First-principles data

Calculations on Ti-doped InGaZnO₄ (R3m, 25% of In sites substituted, 3.1×10²¹ cm⁻³) (ordered uncharged dopants in a crystal with separate gallium and zinc layers, r2SCAN-optimized lattice of the undoped material, spin-orbit effects ignored) with TASK on r2SCAN geometries (remark: not checked against measurements; dopant states pin the Fermi level, so the carrier count is an estimate) yield a majority-spin energy shift due to doping of the lowest-lying state of the split conduction band bottom of 0.172 eV, a spectral weight of the lowest sublevel of the split conduction band edge (majority spin) of 73 %, a change in energy on doping of the second-lowest component of the split majority-spin conduction band edge of 0.514 eV and a spectral weight of the second-lowest level into which the conduction band edge splits (majority spin) of 22 %. Calculations on a vacuum-separated ZrO₂ (011) slab containing 8 cation layers and constructed from the monoclinic structure (space group P21/c) (double-sided HF adsorption, 3 per side per 38 Å² cell) with r2SCAN+rVV10 (remark: not checked against measurements) yield a σ_surf along the 5.13 Å cell vector (tension-positive convention) of -0.45 N/m, a surface stress component perpendicular to the 5.13 Å axis (positive in tension) of 0.41 N/m and a shear surface stress abs(f12) (axis 1 along the 5.13 Å lattice vector) of 0.38 N/m. Calculations on the point defect Oᵢ in V (vanadium) (Im3̄m, No. 229) (most stable position, O coordination: 6 V, O source: O₂(g)) with RPBE on rescaled r2SCAN geometries (remark: the same calculation in r2SCAN missed its lab check on heats of solution; run without spin, though r2SCAN would give the crystal moments) yield a solution energy without ZPE correction of -3.83 eV and a solution energy E_sol with r²SCAN ZPE of -3.79 eV. Calculations on the reaction O-Mo(NMe2)3* → O-Mo(NMe2)(NMeCH2)* + HNMe2 (hydrogen transfer between ligands; following O-H* + Mo(NMe2)4 → O-Mo(NMe2)3* + HNMe2; the grafted Mo is bonded to one O of the surface) on α-cristobalite SiO2(101) with 4.9 single silanols per nm² (1.63 nm² cell) with transition-state theory on RPBE//r2SCAN+rVV10 (remark: not checked against measurements; a spin crossing wasn't calculated) yield a base-10 logarithm of the barrier-crossing rate constant in s⁻¹ at 100 °C of -12.9, a base-10 logarithm of the barrier-crossing rate constant in s⁻¹ at 200 °C of -7.6, a base-10 logarithm of the barrier-crossing rate constant in s⁻¹ at 300 °C of -4.1 and a base-10 logarithm of the barrier-crossing rate constant in s⁻¹ at 400 °C of -1.7. Calculations on cleavage of the SiBr–Cl bond in gas-phase SiClBr with ωB97M-V//ωB97X-D3(BJ) (remark: not checked against measurements) yield a 0 K bond dissociation energy of 4.49 eV. With PBE0-D3(BJ)//ωB97X-D3(BJ), we obtain for the gas-phase dissociative ionization e⁻ + SiMe(NC4H8) → SiMe + NC4H8⁺ (rearranged) + 2 e⁻ (ligand: pyrrolidino) (remark: not checked against measurements) an Eth (thermochemical, 0 K) of 9.12 eV. With transition-state theory on PBEsol with r2SCAN+rVV10's prefactor, we obtain for a single Ir adatom at a close-packed step on the W(110) surface (remark: the same calculation in r2SCAN+rVV10 missed its lab check on barriers) a hopping rate per path along the step edge, at its foot, at 25 °C of 2.3 s⁻¹, a hopping rate per path along the step edge, at its foot, at 100 °C of 580 s⁻¹, a hopping rate per path along the step edge, at its foot, at 250 °C of 320000 s⁻¹ and a hopping rate per path along the step edge, at its foot, at 400 °C of 1.1e+07 s⁻¹. Calculations on the adsorbed product of the step O-H* + O-AlMeCl* → (O)2AlCl* + CH4 (earlier: AlMe2Cl monomer binds at O-H and loses Me as CH4) on hydroxylated α-Al2O3(0001), with 15.3 bridging OH per nm² (coverage 0.73 per nm²) with r2SCAN on r2SCAN+rVV10 geometries (remark: the product may have lower forms) yield a ΔE_vac (adsorbate-covered minus adsorbate-free surface) of 0.79 eV. With rev-vdW-DF2, we obtain for the bond scission of adsorbed CH₃OH that gives CH₂OH* and H* on cobalt (0001) (remark: this method missed its lab check) an intrinsic activation energy of the surface step, from the adsorbed reactant of 0.86 eV and a TS energy vs. gas-phase reactant of 0.29 eV. With r2SCAN-D4//ωB97X-D3(BJ), we obtain for the gas-phase dissociation 4-MeC6H4NH2 → C6H6N (SMILES Nc1cc[c]cc1) + CH3 (parent molecule: 4-methylaniline) (remark: not checked against measurements) a 0 K bond dissociation energy of 4.06 eV. Calculations on a neutral Sc atom interacting with a neutral Hg atom in vacuum (for the lowest state found, signed by the polarity of the mercury end) with scalar-relativistic r2SCAN yield a dipole at 1.3 Å internuclear separation of -5.46 D, a dipole at 1.4 Å internuclear separation of -5.95 D, a dipole at 1.5 Å internuclear separation of -6.34 D, a dipole at 1.6 Å internuclear separation of -2.73 D, a dipole at 1.8 Å internuclear separation of -2.24 D and a dipole at 2 Å internuclear separation of -1.78 D. With rev-vdW-DF2, we obtain for Ta(CH3)3Cl adsorbed on N-terminated ε-TaN(10-11) (remark: this method missed its lab check; some starts fell apart, so it may be short-lived) an energy of formation from Ta(s), CH₄(g), HCl(g) and H₂(g) of -1.43 eV.